{"compound": "tetragonal Mo2V", "space_group": "I4/mmm, no. 139", "system": "(001) face, 9.2-Å-thick slab", "method": "PBEsol", "surface energy [J/m²]": 3.92}